Calculated properties

[PET-OMat-S (machine-learned potential)] Ti₂GaSn (I4̄m2, #119): shear modulus (Hill average) = 57.12 GPa, Young's modulus (Hill average) = 145.5 GPa, elastic constant C11 = 175.5 GPa, elastic constant C12 = 125.2 GPa, elastic constant C13 = 37.67 GPa, elastic constant C33 = 215.2 GPa